First-principles data

La6BiO12 in R-3 by r²SCAN -> average phonon frequency ⟨ω⟩ 252 cm-1, Debye characteristic temperature from the first moment of the phonon spectrum 483 K, width of the largest phonon bandgap 36 cm-1, E_ZPE 46.8 meV atom⁻¹, constant-volume specific heat capacity at 298 K 0.333 kJ/(kg K)
La5Mo4O16 in P1 by r2SCAN+U -> centroid of the La-projected phonon DOS 122 cm-1, centroid of the Mo-projected phonon DOS 253 cm-1, centroid of the O-projected phonon DOS 404 cm-1
TaAs2 (tantalum diarsenide) in C2/m by r²SCAN -> average phonon frequency ⟨ω⟩ 181 cm-1, Debye characteristic temperature from the first moment of the phonon spectrum 347 K, width of the largest phonon bandgap 8 cm-1, E_ZPE 33.7 meV atom⁻¹, constant-volume specific heat capacity at 298 K 0.211 kJ/(kg K)
MgPSe2S in C2/m by r2SCAN+rVV10 -> centroid of the Mg-projected phonon DOS 219 cm-1, centroid of the P-projected phonon DOS 398 cm-1, centroid of the Se-projected phonon DOS 142 cm-1, centroid of the S-projected phonon DOS 248 cm-1
NiCoMnF6 in P42nm by r2SCAN+U -> centroid of the Ni-projected phonon DOS 233 cm-1, centroid of the Co-projected phonon DOS 219 cm-1, centroid of the Mn-projected phonon DOS 207 cm-1, centroid of the F-projected phonon DOS 291 cm-1
Sr2NiSbO6 in I4/m by r2SCAN+U -> average phonon frequency ⟨ω⟩ 312 cm-1, Debye characteristic temperature from the first moment of the phonon spectrum 599 K, width of the largest phonon bandgap 81 cm-1, E_ZPE 58.1 meV atom⁻¹, constant-volume specific heat capacity at 298 K 0.447 kJ/(kg K)
LaB3O6 in C2/c by r²SCAN -> centroid of the La-projected phonon DOS 139 cm-1, centroid of the B-projected phonon DOS 876 cm-1, centroid of the O-projected phonon DOS 530 cm-1
BaYCuCoO5 in P4mm by r2SCAN+U -> centroid of the Ba-projected phonon DOS 104 cm-1, centroid of the Y-projected phonon DOS 172 cm-1, centroid of the Cu-projected phonon DOS 221 cm-1, centroid of the Co-projected phonon DOS 263 cm-1, centroid of the O-projected phonon DOS 379 cm-1
KInP2O7 (potassium indium diphosphate) in P21/c by r²SCAN -> centroid of the K-projected phonon DOS 108 cm-1, centroid of the In-projected phonon DOS 177 cm-1, centroid of the P-projected phonon DOS 646 cm-1, centroid of the O-projected phonon DOS 512 cm-1
RbSm2CuSe4 in Cmcm by r2SCAN+rVV10 -> centroid of the Rb-projected phonon DOS 86 cm-1, centroid of the Sm-projected phonon DOS 105 cm-1, centroid of the Cu-projected phonon DOS 113 cm-1, centroid of the Se-projected phonon DOS 139 cm-1
NdCoSi3 in I4mm by r²SCAN -> centroid of the Nd-projected phonon DOS 119 cm-1, centroid of the Co-projected phonon DOS 239 cm-1, centroid of the Si-projected phonon DOS 272 cm-1
LaMn2SiN in Cmcm by r²SCAN -> average phonon frequency ⟨ω⟩ 245 cm-1, Debye characteristic temperature from the first moment of the phonon spectrum 470 K, width of the largest phonon bandgap 228 cm-1, E_ZPE 45.5 meV atom⁻¹, constant-volume specific heat capacity at 298 K 0.375 kJ/(kg K)
RbC4O2N2H3S (rubidium 2-thiobarbiturate) in C2/m by r²SCAN -> centroid of the Rb-projected phonon DOS 65 cm-1, centroid of the C-projected phonon DOS 909 cm-1, centroid of the O-projected phonon DOS 480 cm-1, centroid of the N-projected phonon DOS 758 cm-1, centroid of the H-projected phonon DOS 1703 cm-1, centroid of the S-projected phonon DOS 238 cm-1
Na2Mo2O7 (sodium dimolybdate) in Cmce by r²SCAN -> centroid of the Na-projected phonon DOS 173 cm-1, centroid of the Mo-projected phonon DOS 282 cm-1, centroid of the O-projected phonon DOS 439 cm-1
RbKNa2S2 in P4mm by r2SCAN+rVV10 -> centroid of the Rb-projected phonon DOS 77 cm-1, centroid of the K-projected phonon DOS 97 cm-1, centroid of the Na-projected phonon DOS 182 cm-1, centroid of the S-projected phonon DOS 172 cm-1
Ag2CdSiTeS3 in Cm by r²SCAN -> centroid of the Ag-projected phonon DOS 69 cm-1, centroid of the Cd-projected phonon DOS 90 cm-1, centroid of the Si-projected phonon DOS 360 cm-1, centroid of the Te-projected phonon DOS 111 cm-1, centroid of the S-projected phonon DOS 252 cm-1